PBEsol ΔSCF on r²SCAN+rVV10 geometries predicts that an N atom (in C4H13N2Si; bonded to 2 C and Si) of reacted SiH(NMe2)3 (split into C4H13N2Si (on Ga and N) and C2H6N (on Ga)) on bare, unpassivated (10-10) GaN (surface concentration Γ = 1.01 nm⁻²) (remark: not checked against measurements; other products may be lower) has a ΔBE(N 1s) vs. N bonded to 2 C and Si in SiH(NMe2)3(g) of -0.09 eV.

G0W0@ωB97X-D3(BJ)//ωB97X-D3(BJ) predicts that gaseous MoBr2(CO) (name: dibromo(carbonyl)molybdenum) (remark: not checked against measurements) has a vertical ionization energy from occupied level 7 (counted from the HOMO, degenerate levels as one) of 11.0 eV, a vertical ionization energy from occupied level 8 (counted from the HOMO, degenerate levels as one) of 11.3 eV, a vertical ionization energy from occupied level 9 (counted from the HOMO, degenerate levels as one) of 11.7 eV, a vertical ionization energy from occupied level 10 (counted from the HOMO, degenerate levels as one) of 12.2 eV, a vertical ionization energy from occupied level 11 (counted from the HOMO, degenerate levels as one) of 12.3 eV and a vertical ionization energy from occupied level 12 (counted from the HOMO, degenerate levels as one) of 12.7 eV.

r²SCAN ΔSCF on r²SCAN+rVV10 geometries gives an O atom (in CO2; bonded to C, and to Al of the surface) of reacted CO2 (turned into CH2NO2 (with NH2 from the slab, on Al)) on NH2/NH3-terminated AlN(0001) (3:1, one adsorbate on each top Al atom) (surface concentration Γ = 1.00 nm⁻²) (remark: its lab check passed, but had no case like this; the slab has an unscreened polarization field; the slab's own field lowers the top's lines by roughly 0.55 eV against the substrate's; other products may be lower) an O 1s core ionization energy (relative to the vacuum level of the surface with no adsorbate, calibrated using one experimental peak) of 536.14 eV.

ωB97X-D3(BJ) gives the transition state of the gas-phase abstraction Sc(Me-amd)Cp2 + CH3 → Sc(CH3NC(CH3)NCH2)Cp2 + CH4 (doublet path; Me-amd: N,N'-dimethylacetamidinate) a breaking carbon–hydrogen bond distance of 1.26 Å, a Mayer bond index of the breaking C···H bond of 0.62, a forming C–H bond length of 1.49 Å and a Mayer bond order (MBO) of the C–H bond being formed of 0.42.

r²SCAN molecular dynamics predicts that the recoil ejection of OSiF3 from the surface of α-cristobalite SiO2(101) with 4.9 F per nm², then modified (O replaced by 2 F: 3.7 per nm²) (13.1 eV center-of-mass recoil of OSiF3 along the outward normal, with its O atom 2.54 Å below the highest atom and 1 O-Si bond to the substrate, cell area 1.63 nm², T = 0 K, one trajectory) has a kinetic energy of the OSiF3 centre-of-mass motion normal to the surface after 11.96 fs of 10.96 eV, a kinetic energy of the OSiF3 centre-of-mass motion normal to the surface after 22.94 fs of 8.33 eV, a kinetic energy of the OSiF3 centre-of-mass motion normal to the surface after 37.41 fs of 5.30 eV, a kinetic energy of the OSiF3 centre-of-mass motion normal to the surface after 53.76 fs of 2.88 eV, a kinetic energy of the OSiF3 centre-of-mass motion normal to the surface after 80.18 fs of 1.71 eV and a kinetic energy of the OSiF3 centre-of-mass motion normal to the surface after 106.7 fs of 1.65 eV.

RPBE//r²SCAN+rVV10 predicts that Ge(110), with one H on each top Ge atom, after adsorbing 0.7 O per nm² (1.36 nm² cell) (remark: r2SCAN+rVV10 missed its lab check on level shifts) has a ΔE_vac vs. the unmodified surface (referenced to the potential deep in the slab) of 0.15 eV.

a mean-field microkinetic model on rev-vdW-DF2 (worse than guessing on published processes) gives Rh deposition on a Rh(211) substrate by thermal ALD with sequential exposures to Rh(C5H5)(1,3-C4H6) and O3 (doses: 10 Pa for 2 s then 100 Pa for 10 s, with 5 s purges) (remark: this model missed its lab check; every site acts as a step edge in the model; the precursor already loosens a ligand as it lands; the model has no sink for the precursor's carbon, so any that stays limits growth; crowding rests on a rough rule; saturation is unsure, as dense layers rebuild the surface; no growth of Rh, with solid RhO2 favoured; that may be false, as this functional puts deposition too far uphill) a net Rh deposition per ALD cycle at 100 °C of 0.00 atoms/nm² and a net Rh deposition per ALD cycle at 200 °C of 0.00 atoms/nm².

rev-vdW-DF2 gives H transfer from adsorbed CH3CH2CH2CH to the Si/Ti-terminated C54-TiSi2(131) surface (unit cell with a < b < c) to give CH3CH2CH2C* and H* a C-H bond length in the transition state (breaking bond) of 1.64 Å, an imaginary frequency of the transition state (magnitude, rigid slab) of 1065 1/cm, a net charge on the adsorbate at the saddle point (Bader partitioning) of -1.45 e and a ΔZPE‡ (forward) of -0.14 eV.

r²SCAN-D4//ωB97X-D3(BJ) predicts that the silyl-transfer reaction ScBr3 + Si2Cl6 → Sc(SiCl3)Br2 + SiBrCl3 in the gas phase (remark: not checked against measurements) has an activation enthalpy ΔH‡ at 298 K for the singlet pathway from isolated reactants of 75.5 kJ/mol.

r²SCAN+rVV10//rev-vdW-DF2 gives the reaction SiH3CH3* → SiH2CH3* + H* on Si-terminated tetragonal MoSi2(112) precovered with 12.1 O per nm² (1.24 nm² cell) (remark: not checked against measurements; the surface itself rearranges; the layer has a lower arrangement that the search missed; may include a further rebuilding of the surface) a reaction energy for separately adsorbed reactants and products of -0.14 eV.

HSE predicts that the complex formed by a sulfur dopant on a carbon site and a boron dopant on a carbon site in 4H-SiC (4H polytype, charge 0, spin 1/2, on the hexagonal site of C and the quasi-cubic site of C, about C1 symmetry, nucleus: S with 4 Si at 2.16 to 2.28 Å, part of the defect, 2.28 Å from the atom with the most spin) (remark: probably depends on the cell's size; the isotropic part lacks core polarization) has a ³³S Fermi contact hyperfine coupling of 51.7 MHz and an anisotropic ³³S hyperfine parameter b (A∥ = a + 2b) of 1.67 MHz.

DD-r²SCAN gives a strontium dopant on a zirconium site in baddeleyite (ZrO2) (total magnetic moment 1 μB for q = -1 and 0 μB for q = -2) (remark: one charge is never the lowest (negative U); such barriers missed their lab check, and real ones can be far lower) a classical barrier to electron trapping by the defect in charge state -1, from configuration-coordinate curves of 1.05 eV.